{"compound": "tetragonal SrRuSi", "space_group": "P4/nmm", "method": "DFT-r2SCAN", "E_form [eV atom⁻¹]": -0.65}
{"compound": "TaWMn3Si", "space_group": "P63mc", "method": "DFT-r2SCAN", "G-modulus [GPa]": 146, "E-modulus [GPa]": 362}
{"compound": "monoclinic Y2PtZrO6", "space_group": "Cm", "method": "DFT-r2SCAN", "mass density [g cm⁻³]": 6.88, "E_hull (compound itself excluded from the hull) [meV/atom]": 125, "cohesive energy E_c [eV atom⁻¹]": 6.75}
{"compound": "Gd3In5O12", "space_group": "P-6m2", "method": "DFT-HSE06", "calculated minimum direct band gap [eV]": 2.45}
{"compound": "cubic magnesium selenide", "space_group": "F-43m", "method": "r2SCAN+rVV10", "net magnetization [Bohr magnetons per atom]": 0.00}
{"compound": "monoclinic KCr3O8", "space_group": "C2/m", "method": "r2SCAN+U", "G-modulus [GPa]": 22, "E-modulus [GPa]": 54}
{"compound": "cubic NaSrSb", "space_group": "F-43m", "method": "DFT-r2SCAN", "G-modulus [GPa]": 15, "E-modulus [GPa]": 37}
{"compound": "tetragonal Ag2Mn4GeTe3", "space_group": "P-4m2", "method": "r2SCAN+rVV10", "mass density [g cm⁻³]": 5.99, "E_hull (compound itself excluded from the hull) [meV/atom]": 202, "cohesive energy E_c [eV atom⁻¹]": 3.35, "electronic density of states at the Fermi level N(E_F) [per eV per atom]": 0.36}
{"compound": "monoclinic KTiTe2", "space_group": "Cm", "method": "r2SCAN+rVV10", "remark": "the magnetic order is undecided", "net magnetization [Bohr magnetons per atom]": 0.25}
{"compound": "tetragonal Mn6Zn2CN", "space_group": "P4/mmm", "method": "DFT-r2SCAN", "cell volume per atom [A^3/atom]": 12.6}
{"compound": "tetragonal CuCd4O5", "space_group": "I4/m", "method": "r2SCANh", "remark": "the magnetic order is undecided", "maximum local magnetic moment [Bohr magnetons]": 0.72, "magnetic polarization J [T]": 0.00, "energy of the lowest non-ferromagnetic order relative to the ferromagnetic state [meV per magnetic atom]": -1}
{"compound": "monoclinic hafnium tritelluride", "space_group": "P21/m", "system": "no spin", "method": "r2SCAN+rVV10", "cell volume per atom [A^3/atom]": 29.1}
{"compound": "monoclinic Sc2SnSe5", "space_group": "P2/c", "method": "r2SCAN+rVV10", "mass density [g cm⁻³]": 5.01, "cohesive energy E_c [eV atom⁻¹]": 4.55}
{"compound": "monoclinic Cu2Be2GeO5", "space_group": "P21/m", "method": "r2SCAN+rVV10", "mass density [g cm⁻³]": 5.51, "E_hull (compound itself excluded from the hull) [meV/atom]": 64, "cohesive energy E_c [eV atom⁻¹]": 5.31}
{"compound": "trigonal CoNi2(01-12) surface", "space_group": "P-3m1", "method": "DFT-r2SCAN", "E_surf [J m-2]": 2.42}
{"compound": "tetragonal Mg3Fe2CuGe3", "space_group": "P4/nmm", "method": "DFT-r2SCAN", "mass density [g cm⁻³]": 5.33, "cohesive energy E_c [eV atom⁻¹]": 3.50, "electronic density of states at the Fermi level N(E_F) [per eV per atom]": 0.368}